Computed values

crystal & symmetry & system & method & result \\
\hline
monoclinic Ni$_{4}$AsPO$_{8}$F$_{2}$ & P2$_{1}$/c, monoclinic & temperature: 300 & Boltzmann equation in PET-OMat, on a structure that the potential relaxed and DFT didn't & four-phonon scattering rate normalized to the total rate for heat-carrying phonons at room temperature (BTE with MLP force constants) 8.0 %; phonon mean free path at 50% cumulative lattice thermal conductivity at room temperature (BTE, machine-learning potential) 21.7 nm; 300 K lattice thermal conductivity (LTC) along a from the Peierls–Boltzmann equation using a machine-learned potential 2.25 W/(m K); MLIP-BTE κ$_{l}$ ∥ b at room temperature 2.84 W/(m K); lattice thermal conductivity κ$_{L}$ in the c direction at room temperature from the phonon BTE with a machine learning interatomic potential 2.52 W/(m K) \\
monoclinic SnNiCu$_{2}$O$_{4}$ & P2/c, monoclinic & temperature: 300 & Boltzmann equation in PET-OMat, on a structure that the potential relaxed and DFT didn't & four-phonon scattering rate normalized to the total rate for heat-carrying phonons at room temperature (BTE with MLP force constants) 17.0 %; phonon mean free path at 50% cumulative lattice thermal conductivity at room temperature (BTE, machine-learning potential) 126.1 nm; 300 K lattice thermal conductivity (LTC) along a from the Peierls–Boltzmann equation using a machine-learned potential 20.79 W/(m K); MLIP-BTE κ$_{l}$ ∥ b at room temperature 7.74 W/(m K); lattice thermal conductivity κ$_{L}$ in the c direction at room temperature from the phonon BTE with a machine learning interatomic potential 9.80 W/(m K) \\
LaZr6Ni7In3Bi4 & R3 & temperature: 300 & Boltzmann equation in PET-MAD, on a structure that the potential relaxed and DFT didn't & four-phonon scattering rate normalized to the total rate for heat-carrying phonons at room temperature (BTE with MLP force constants) 3.0 %; phonon mean free path at 50% cumulative lattice thermal conductivity at room temperature (BTE, machine-learning potential) 68.5 nm; 300 K lattice thermal conductivity (LTC) along a from the Peierls–Boltzmann equation using a machine-learned potential 4.37 W/(m K); MLIP-BTE κ$_{l}$ ∥ b at room temperature 4.37 W/(m K); lattice thermal conductivity κ$_{L}$ in the c direction at room temperature from the phonon BTE with a machine learning interatomic potential 4.59 W/(m K) \\
rhombohedral Cr$_{3}$Mg$_{16}$S$_{19}$ & R3, rhombohedral & temperature: 300 & Boltzmann equation in PET-OMat, on a structure that the potential relaxed and DFT didn't & four-phonon scattering rate normalized to the total rate for heat-carrying phonons at room temperature (BTE with MLP force constants) 14.0 %; phonon mean free path at 50% cumulative lattice thermal conductivity at room temperature (BTE, machine-learning potential) 21.8 nm; 300 K lattice thermal conductivity (LTC) along a from the Peierls–Boltzmann equation using a machine-learned potential 2.69 W/(m K); MLIP-BTE κ$_{l}$ ∥ b at room temperature 2.69 W/(m K); lattice thermal conductivity κ$_{L}$ in the c direction at room temperature from the phonon BTE with a machine learning interatomic potential 2.97 W/(m K) \\
tetragonal ordered MgSe$_{0.6}$S$_{0.4}$ & I4/m, tetragonal & temperature: 300 & Boltzmann equation in PET-MAD, on a structure that the potential relaxed and DFT didn't & four-phonon scattering rate normalized to the total rate for heat-carrying phonons at room temperature (BTE with MLP force constants) 9.3 %; phonon mean free path at 50% cumulative lattice thermal conductivity at room temperature (BTE, machine-learning potential) 94.5 nm; 300 K lattice thermal conductivity (LTC) along a from the Peierls–Boltzmann equation using a machine-learned potential 3.71 W/(m K); MLIP-BTE κ$_{l}$ ∥ b at room temperature 3.71 W/(m K); lattice thermal conductivity κ$_{L}$ in the c direction at room temperature from the phonon BTE with a machine learning interatomic potential 4.44 W/(m K) \\
tetragonal Pt$_{4}$Cu$_{5}$O$_{9}$ & I$\bar{4}$2m, tetragonal & temperature: 300, grain: 50 & Boltzmann equation in PET-OMat, on a structure that the potential relaxed and DFT didn't & four-phonon scattering rate normalized to the total rate for heat-carrying phonons at room temperature (BTE with MLP force constants) 8.0 %; phonon mean free path at 50% cumulative lattice thermal conductivity at room temperature (BTE, machine-learning potential) 172.1 nm; 300 K lattice thermal conductivity (LTC) along a from the Peierls–Boltzmann equation using a machine-learned potential 9.73 W/(m K); MLIP-BTE κ$_{l}$ ∥ b at room temperature 9.73 W/(m K); lattice thermal conductivity κ$_{L}$ in the c direction at room temperature from the phonon BTE with a machine learning interatomic potential 16.05 W/(m K); average lattice thermal conductivity at room temperature for a grain size of 50 nm (BTE, machine-learning potential) 3.65 W/(m K) \\
rhombohedral RhCo$_{3}$Mg$_{6}$Cu$_{13}$Sb$_{3}$O$_{26}$ & R3, rhombohedral & temperature: 300, grain: 50 & Boltzmann equation in PET-MAD, on a structure that the potential relaxed and DFT didn't & four-phonon scattering rate normalized to the total rate for heat-carrying phonons at room temperature (BTE with MLP force constants) 10.7 %; phonon mean free path at 50% cumulative lattice thermal conductivity at room temperature (BTE, machine-learning potential) 145.0 nm; 300 K lattice thermal conductivity (LTC) along a from the Peierls–Boltzmann equation using a machine-learned potential 9.53 W/(m K); MLIP-BTE κ$_{l}$ ∥ b at room temperature 9.53 W/(m K); lattice thermal conductivity κ$_{L}$ in the c direction at room temperature from the phonon BTE with a machine learning interatomic potential 15.01 W/(m K); average lattice thermal conductivity at room temperature for a grain size of 50 nm (BTE, machine-learning potential) 4.17 W/(m K) \\
monoclinic Li$_{2}$PtO$_{3}$ (lithium platinate) & C2/m, monoclinic & temperature: 300 & Boltzmann equation in PET-MAD, on a structure that the potential relaxed and DFT didn't & four-phonon scattering rate normalized to the total rate for heat-carrying phonons at room temperature (BTE with MLP force constants) 19.1 %; phonon mean free path at 50% cumulative lattice thermal conductivity at room temperature (BTE, machine-learning potential) 11.6 nm; 300 K lattice thermal conductivity (LTC) along a from the Peierls–Boltzmann equation using a machine-learned potential 4.38 W/(m K); MLIP-BTE κ$_{l}$ ∥ b at room temperature 3.94 W/(m K); lattice thermal conductivity κ$_{L}$ in the c direction at room temperature from the phonon BTE with a machine learning interatomic potential 2.72 W/(m K) \\
monoclinic MoLi$_{4}$O$_{5}$ & P2$_{1}$/c, monoclinic & temperature: 300 & Boltzmann equation in PET-MAD, on a structure that the potential relaxed and DFT didn't & four-phonon scattering rate normalized to the total rate for heat-carrying phonons at room temperature (BTE with MLP force constants) 13.2 %; phonon mean free path at 50% cumulative lattice thermal conductivity at room temperature (BTE, machine-learning potential) 13.6 nm; 300 K lattice thermal conductivity (LTC) along a from the Peierls–Boltzmann equation using a machine-learned potential 2.02 W/(m K); MLIP-BTE κ$_{l}$ ∥ b at room temperature 3.01 W/(m K); lattice thermal conductivity κ$_{L}$ in the c direction at room temperature from the phonon BTE with a machine learning interatomic potential 2.63 W/(m K) \\
orthorhombic ordered Mg$_{0.75}$Cd$_{0.25}$Sb$_{2}$ & C222, orthorhombic & temperature: 300 & Boltzmann equation in PET-MAD, on a structure that the potential relaxed and DFT didn't & four-phonon scattering rate normalized to the total rate for heat-carrying phonons at room temperature (BTE with MLP force constants) 12.1 %; phonon mean free path at 50% cumulative lattice thermal conductivity at room temperature (BTE, machine-learning potential) 68.0 nm; 300 K lattice thermal conductivity (LTC) along a from the Peierls–Boltzmann equation using a machine-learned potential 1.98 W/(m K); MLIP-BTE κ$_{l}$ ∥ b at room temperature 1.84 W/(m K); lattice thermal conductivity κ$_{L}$ in the c direction at room temperature from the phonon BTE with a machine learning interatomic potential 2.32 W/(m K) \\
orthorhombic ordered CsIn$_{0.5}$Ga$_{0.5}$O$_{2}$ & Pbca, orthorhombic & temperature: 300 & Boltzmann equation in PET-MAD, on a structure that the potential relaxed and DFT didn't & four-phonon scattering rate normalized to the total rate for heat-carrying phonons at room temperature (BTE with MLP force constants) 29.1 %; phonon mean free path at 50% cumulative lattice thermal conductivity at room temperature (BTE, machine-learning potential) 5.5 nm; 300 K lattice thermal conductivity (LTC) along a from the Peierls–Boltzmann equation using a machine-learned potential 0.86 W/(m K); MLIP-BTE κ$_{l}$ ∥ b at room temperature 0.70 W/(m K); lattice thermal conductivity κ$_{L}$ in the c direction at room temperature from the phonon BTE with a machine learning interatomic potential 0.84 W/(m K) \\
monoclinic AlLiSiTe$_{4}$ & Pm, monoclinic & temperature: 300 & Boltzmann equation in PET-MAD, on a structure that the potential relaxed and DFT didn't & four-phonon scattering rate normalized to the total rate for heat-carrying phonons at room temperature (BTE with MLP force constants) 9.0 %; phonon mean free path at 50% cumulative lattice thermal conductivity at room temperature (BTE, machine-learning potential) 35.4 nm; 300 K lattice thermal conductivity (LTC) along a from the Peierls–Boltzmann equation using a machine-learned potential 6.35 W/(m K); MLIP-BTE κ$_{l}$ ∥ b at room temperature 10.50 W/(m K); lattice thermal conductivity κ$_{L}$ in the c direction at room temperature from the phonon BTE with a machine learning interatomic potential 2.99 W/(m K) \\
monoclinic AlSiAsO$_{5}$ & C2/c, monoclinic & temperature: 300 & Boltzmann equation in PET-MAD, on a structure that the potential relaxed and DFT didn't & four-phonon scattering rate normalized to the total rate for heat-carrying phonons at room temperature (BTE with MLP force constants) 14.1 %; phonon mean free path at 50% cumulative lattice thermal conductivity at room temperature (BTE, machine-learning potential) 10.6 nm; 300 K lattice thermal conductivity (LTC) along a from the Peierls–Boltzmann equation using a machine-learned potential 5.59 W/(m K); MLIP-BTE κ$_{l}$ ∥ b at room temperature 7.56 W/(m K); lattice thermal conductivity κ$_{L}$ in the c direction at room temperature from the phonon BTE with a machine learning interatomic potential 2.66 W/(m K) \\
Mg2SbN3 & C2/m & temperature: 300 & Boltzmann equation in PET-MAD, on a structure that the potential relaxed and DFT didn't & four-phonon scattering rate normalized to the total rate for heat-carrying phonons at room temperature (BTE with MLP force constants) 3.5 %; phonon mean free path at 50% cumulative lattice thermal conductivity at room temperature (BTE, machine-learning potential) 66.2 nm; 300 K lattice thermal conductivity (LTC) along a from the Peierls–Boltzmann equation using a machine-learned potential 14.70 W/(m K); MLIP-BTE κ$_{l}$ ∥ b at room temperature 13.64 W/(m K); lattice thermal conductivity κ$_{L}$ in the c direction at room temperature from the phonon BTE with a machine learning interatomic potential 12.90 W/(m K) \\